Crystal & Space group & Case & Method & Volume [A^3/atom] \\
\hline
C3FBrTe3 & P2_1/c, #14 & at 4 GPa & r2SCAN+D3(BJ) & 20.5 \\